Calculations on a nitrogen-on-oxygen substitution (NO) in rhombohedral BaTiO3 with DFT (r2SCAN) (remark: the spin is unsure) yield a local moment on the N atom (charge +4, in its PAW sphere) of 0.34 μB, a local moment on the N atom (charge +1, in its PAW sphere) of 1.11 μB and a local moment on the N atom (charge 0, in its PAW sphere) of 0.54 μB.